Calculations on GdHg2 (space group P6/mmm) with r2SCAN+rVV10 yield an energy of formation of -0.53 eV/atom.
Calculations on CaNiTeO6 (space group P312) with r2SCAN+U yield an energy of formation of -1.65 eV/atom.
Calculations on CsCoCl4 (space group I41/a) with r2SCAN+U yield an energy of formation of -1.28 eV/atom.
With r2SCAN, we obtain for VRuP2 (space group P-3m1) an energy of formation of -0.63 eV/atom.
Calculations on YPdGa (space group Pnma) with PBE yield an energy of formation of -0.90 eV/atom.
Calculations on distorted infinite-layer CaFeO2 with r2SCAN yield an energy of formation of -2.28 eV/atom.
Calculations on Cu3O4 (space group Fd-3m) with PBE yield an energy of formation of -0.42 eV/atom.
With r2SCAN+rVV10, we obtain for Na2TlSbTe4 (space group I-42m) an energy of formation of -0.50 eV/atom.
Calculations on ScAuSn (space group P63mc) with r2SCAN yield an energy of formation of -0.76 eV/atom.
With r2SCAN+rVV10, we obtain for NiCl3 (space group R-3) an energy of formation of -0.73 eV/atom.
With r2SCAN+rVV10, we obtain for KZn4As3 (space group R3m) an energy of formation of -0.35 eV/atom.
Calculations on antifluorite Be2Si with r2SCAN yield an energy of formation of 0.25 eV/atom.